First-principles data

[LDA] Cu11Sb3 (space group Pm), point defect Sb(Cu)^{0} (site 1 of 11), 28-atom cell: average DOS within approximately ±0.4 eV of the Fermi level = 0.241 states/eV per atom
[r2SCAN] MAX-phase Ta2GaC, point defect O(C), 1 in 8: average DOS within approximately ±0.4 eV of the Fermi level = 0.357 states/eV per atom
[HSE06] Sc7Rh2Se2 (space group Imm2): average DOS within approximately ±0.4 eV of the Fermi level = 0.483 states/eV per atom
[PBEsol] NiCu7Zn4 (space group P-1): average DOS within approximately ±0.4 eV of the Fermi level = 0.336 states/eV per atom
[HSEsol+SOC] Rh2Sn (space group Pnma): average DOS within approximately ±0.4 eV of the Fermi level = 0.516 states/eV per atom
[MS-B86bl] Sr2HfAlO6 (space group Fm-3m), point defect Ca(Sr), 1 in 8: average DOS within approximately ±0.4 eV of the Fermi level = 0.462 states/eV per atom
[LDA] UMoB4 (space group Cmmm): average DOS within approximately ±0.4 eV of the Fermi level = 0.801 states/eV per atom
[vdW-DF3-opt2] Ba4N2F (space group R-3m): average DOS within approximately ±0.4 eV of the Fermi level = 0.291 states/eV per atom
[r2SCAN] CrRhNi2 (space group F222), neutral Ni vacancy (site 2 of 2), 32-atom cell (remark: doubtful): average DOS within approximately ±0.4 eV of the Fermi level = 1.141 states/eV per atom, spin polarization near EF = -1.27 %, total magnetic moment per cell = 0.936 μ_B, largest local spin magnetic moment μ_spin = 2.696 μ_B
[HSE06] Sr2CaCu2 (space group P4/mbm), point defect La(Ca), 1 in 6: average DOS within approximately ±0.4 eV of the Fermi level = 0.577 states/eV per atom
[PBEsol] TiAu2Zn2 (space group Cmcm): average DOS within approximately ±0.4 eV of the Fermi level = 0.444 states/eV per atom
[r2SCAN] MgLa2Sn9 (space group P4/mmm): average DOS within approximately ±0.4 eV of the Fermi level = 0.467 states/eV per atom
[BEEF-vdW] HfFe2Al (space group P4/mmm), point defect Zr(Hf), 25% Zr: average DOS within approximately ±0.4 eV of the Fermi level = 1.044 states/eV per atom, spin polarization near EF = -41.80 %, total magnetic moment per cell = 2.742 μ_B, largest local spin magnetic moment μ_spin = 0.429 μ_B
[r2SCAN] Ir3Rh (space group C2/m), point defect v(Ir)^{0} (site 3 of 3), 32-atom cell: average DOS within approximately ±0.4 eV of the Fermi level = 1.036 states/eV per atom
[optB88-vdW] Zr3O (space group P6322), point defect Se(O), 1 in 6: average DOS within approximately ±0.4 eV of the Fermi level = 0.741 states/eV per atom
[PBEsol] Pt3Ni4Al7 (space group P4/mmm), Ga substituting for Al (site 4 of 4), 3.57% Ga: average DOS within approximately ±0.4 eV of the Fermi level = 0.406 states/eV per atom